Within DFT (r2SCAN), a periodically ordered alloy containing 1 Al_Ga per 2 Ga lattice sites in GaN (gallium nitride) (space group P6$_3$mc, no. 186) (wurtzite-type, uncharged GaAlN$_2$ cell with P3m1 symmetry, Al ordered into full (0001) monolayers, shear plane (10$\bar{1}$0), shear direction [$\bar{1}$2$\bar{1}$0], stress-free in all other components) is found to have a strain energy (at 21% shear strain) of 164.2 meV/atom, a strain energy (at 24.5% shear strain) of 213.0 meV/atom, a strain energy (at 28% shear strain) of 262.6 meV/atom and a strain energy (at 31.5% shear strain) of 310.1 meV/atom.
Si (space group Fd-3m) (in shear on (110) along [001], other stresses relaxed) was studied in DFT (r2SCAN), where its strain energy (at 1.4% shear strain) equals 1.0 meV/atom, its strain energy (at 3.5% shear strain) equals 6.3 meV/atom, its strain energy (at 7% shear strain) equals 25.4 meV/atom, its strain energy (at 10.5% shear strain) equals 57.3 meV/atom, its strain energy (at 14% shear strain) equals 101.7 meV/atom and its strain energy (at 17.5% shear strain) equals 158.0 meV/atom.
Within DFT (r2SCAN), GaAs (gallium arsenide) (space group F$\bar{4}$3m, no. 216) ((110) biaxial tension, equal in-plane strains, zero out-of-plane normal stress) is found to have a strain energy (at 12% biaxial strain) of 257.4 meV/atom, a strain energy (at 14% biaxial strain) of 332.6 meV/atom, a strain energy (at 16% biaxial strain) of 411.4 meV/atom, a strain energy (at 18% biaxial strain) of 492.1 meV/atom and a strain energy (at 20% biaxial strain) of 573.1 meV/atom.
ZnO (space group P63mc) (wurtzite structure, in tension along [0001], other stresses relaxed) was studied in DFT (r2SCAN), where its strain energy (at 1% tensile strain) equals 0.6 meV/atom, its strain energy (at 2.5% tensile strain) equals 3.5 meV/atom, its strain energy (at 5% tensile strain) equals 14.6 meV/atom, its strain energy (at 7.5% tensile strain) equals 33.6 meV/atom, its strain energy (at 10% tensile strain) equals 61.1 meV/atom and its strain energy (at 12.5% tensile strain) equals 96.8 meV/atom.